First-principles data

crystal & case & theory & remark & result \\
\hline
low-density a-InGaZnO4 (ρ = 5.24 g/cm³) & In atom (neighbours O at 2.11, 2.16, 2.19 and 2.29 Å; H at 1.77 Å; nearest metal Zn at 3.12 Å; 1.77 Å from the defect) at interstitial H (charge -1; as H on metal; nearest metals In at 1.8 Å, In at 2.9 Å, Zn at 3.3 Å, In at 3.4 Å and Zn at 3.5 Å) & LAK ΔSCF on r2SCAN geometries & not checked against measurements; a learned potential made the glass; usually not the lowest form at this charge; without the cell's charged background, about 0.2 eV higher per unit of positive charge & core-level In 3d binding-energy shift (relative to its element's mean in the defect-free film) -0.23 eV \\
CH3CH2I adsorbed on the Ru(0001) surface & - & RPBE//rev-vdW-DF2 & the same calculation in rev-vdW-DF2 missed its lab check & adsorption energy (negative if bound) -0.44 eV; formation energy (against CH4(g), HI(g) and H2(g)) 1.02 eV \\
vacuum-separated HfO2 (100) slab containing 3 cation planes and constructed from the non-centrosymmetric orthorhombic structure (space group Pca2_1) & polar axis c, bare & one-shot HSE06 on r2SCAN+rVV10 orbitals and geometries & not checked against measurements & energy of the crystal that it was cut from relative to the bulk monoclinic (P21/c) phase 71.9 meV per cation \\
amorphous SiO2 with 4.1 OH per nm² & reaction O-SiMe2(NMe2)* + H2O → O-SiMe2(OH)* + HNMe2 (co-reactant's ligand exchange; following O-H* + SiMe2(NMe2)2 → O-SiMe2(NMe2)* + HNMe2; the grafted Si is bonded to one O of the surface), 1.45 nm² cell & r2SCAN+rVV10 & one patch of a glass that a learned potential made & zero-point correction to the adsorption energy before reaction 0.12 eV; zero-point correction to the reaction energy (from the separated reactants to the separated products) 0.16 eV \\
Si & Te–vacancy pair (V_Si–Te_Si), charge -1, spin 1/2, about Cs symmetry, nucleus: Si with 3 Si at 2.35 to 2.36 Å and 1 Te at 2.62 Å, 4.52 Å from the atom with the most spin, mean of 2 alike & DFT-HSE06 & the isotropic part lacks core polarization & isotropic ²⁹Si hyperfine coupling a -9.01 MHz; axial ²⁹Si hyperfine coupling b (A∥ = a + 2b) -3.18 MHz \\